Computed values

When tetragonal titanium niobium selenide TiNbSe (space group P4/nmm) is calculated with r²SCAN+D3(BJ), the atomic volume is 18.3 Å^3/atom.